bare monoclinic HfO2(-111), surface Hf atom (bonded to 6 O, and to F of the adsorbate; 1.3 Å below the adsorbate-free surface's top heavy atom) beside reacted CF2 (split into CF (on Hf and O) and F (on Hf)), coverage 0.76 per nm² by PBEsol ΔSCF on r2SCAN+rVV10 geometries (remark: its lab check passed, but had no case like this; its calibration, in a metal, may not carry over; other products may be lower; less sure for a transition metal in a compound) => Hf 4f7/2 binding energy (referenced to the vacuum level of the adsorbate-free surface, calibrated to one measured line) 21.12 eV